Computed values

Mg3Sc3Pd2Au (10-10) surface [P-62m, hexagonal], slab thickness = 18.7 Å
functional: r2SCAN
mean distance to the nearest neighbour: 2.731 Å
distance between the film's outermost nuclei: 17.02 Å
shortest distance between two atoms: 2.628 Å

Co4Ni3Ag [P-4m2, tetragonal], Au_Co (site 3 of 3), 1 of 16 replaced
functional: PBEsol
density of states within about 0.4 eV of the Fermi level: 1.101 states/eV per atom
spin polarisation near the Fermi level: -63.92 %
net spin moment of the cell: 31.8 μB
largest spin moment on one atom: 1.753 μB

La6BiAs3Te2 [P-1, triclinic], Vac_As[0] (site 1 of 2), calculated in a cell of 36 atoms
functional: LDA
density of states within about 0.4 eV of the Fermi level: 0.426 states/eV per atom

Ba3LaFe2O9 [P-3m1], neutral Fe vacancy, 30-atom cell
functional: MS0
density of states within about 0.4 eV of the Fermi level: 0.205 states/eV per atom
spin polarisation near the Fermi level: -90.42 %
net spin moment of the cell: 12 μB
largest spin moment on one atom: 2.371 μB

Mn2Rh3Ge (010) surface [Cmmm, orthorhombic], slab thickness = 6.4 Å
functional: HSE06
remark: doubtful: it includes the strain energy of another functional's geometry
surface energy: 1.78 J/m2

Au12AgZn3 [P4/mmm], neutral Au interstitial, 32-atom cell, from the pure elements
functional: AM05
remark: doubtful: it includes the strain energy of another functional's geometry
defect formation energy: 2.89 eV

ZrCuGa [Imm2, orthorhombic], Vac_Cu[0], calculated in a cell of 24 atoms
functional: r2SCAN
density of states within about 0.4 eV of the Fermi level: 0.621 states/eV per atom

SrCaY4S8 [R3m, rhombohedral], S_i[0], calculated in a cell of 28 atoms
functional: B1WC
calculated widest gap near the Fermi level: 3.113 eV
calculated gap between filled and empty levels: 3.113 eV

CdZn2S2Te [P3m1], neutral Zn vacancy (next to 3 S and 1 Te), 24-atom cell, from the pure elements
functional: LDA
remark: doubtful: it includes the strain energy of another functional's geometry
defect formation energy: 2.76 eV

ScGeTe [P4/nmm], (100) surface, 17.2 Å film
functional: PBEsol
work function: 4.37 eV

MnFe2F8 (101) surface [I-42m, tetragonal], slab thickness = 4.3 Å
functional: r2SCAN
remark: not the ground state
surface energy: 0.54 J/m2

SrMgSe2 [R-3m, rhombohedral], La_Sr, 1 of 7 replaced
functional: r2SCAN
remark: doubtful
net spin moment of the cell: 0.333 μB
largest spin moment on one atom: 0.081 μB

Ag2SiTeSe2 [Imm2, orthorhombic]
functional: HSE06
calculated band gap: 0.99 eV

In2GaP2As [Cm, monoclinic], Vac_P[0] (site 1 of 4), calculated in a cell of 36 atoms
functional: RS-DDH
largest spin moment on one atom: 0.148 μB

Ca6InO8 [Fm-3m, cubic], B_i[0], calculated in a cell of 30 atoms
functional: HSE06
remark: doubtful: the average over energy may be far from the value at the Fermi level itself, and can even change the other way
density of states within about 0.4 eV of the Fermi level: 0.084 states/eV per atom

VWGeSi3 (010) surface [Amm2, orthorhombic], slab thickness = 4.5 Å
functional: MACE-MPA-0 (machine-learned potential)
surface energy: 1.55 J/m2